DFT results

CaSmGa3O7 in Cmm2 by r²SCAN => formation enthalpy -2.65 eV atom⁻¹
3R-calcium disilicide in R$\bar{3}$m, #166 by r²SCAN => formation enthalpy -0.43 eV atom⁻¹; vs observed: CaSi2 (C12, R-3m): formation enthalpy = -151 kJ/mol (298 K)
Sc2HfO5 in Pnma by r²SCAN, of the electrons alone, at long wavelengths => n$_{max}$ − n$_{min}$ 0.048, refractive index n 2.266
Ca2CuFeO3Se in P4/nmm by a symmetry test for piezoelectricity => maximum thickness-extensional electromechanical coupling k_t² 0.0 %, maximum longitudinal piezoelectric strain coefficient 0.0 pC/N, absolute c-axis piezoelectric strain coefficient d$_{33}$ 0.0 pC/N, maximum longitudinal piezoelectric stress coefficient 0.00 C/m², highest e$_{31}$,f of a substrate-clamped film 0.00 C/m², g$_{33}$,max 0.0 mV m/N
In$_{2}$V$_{2}$O$_{7}$ in C2/m, #12, double counting: fixed, bands: r2scan, kelvin: 600, wavelength: 633 by r²SCAN+DMFT at 600 K with no U on the anions and a fixed double counting (remark: as a metal, which may be false) => band gap in the paramagnetic state (DMFT optics) 0.0 eV, DMFT-calculated reflectivity R at λ = 633 nm 13 %, DMFT absorption coefficient at 633 nm 7.0 per μm, DMFT optical spectral weight below 0.5 eV relative to band theory 53 %, solar absorptivity of the planar metal surface from dynamical mean-field theory 82 %, daylight transmittance of a 10 nm film of the metal from dynamical mean-field theory 85 %
Mg2ZnSe2S in Cmc21 by r²SCAN => mass density 3.53 g/cm^3, formation energy ΔE$_{cp}$ relative to the most competing phases 30 meV atom⁻¹, atomization energy per atom 3.45 eV atom⁻¹
In5As3Se3 in Pmm2 by DD-r²SCANH with spin-orbit coupling => theoretical band gap E$_{g}$ 0.96 eV
U$_{2}$Co$_{3}$Ge in P6$_{3}$/mmc, #194 by r²SCAN (remark: the magnetic order is undecided) => total magnetic moment per atom 0.00 Bohr magnetons per atom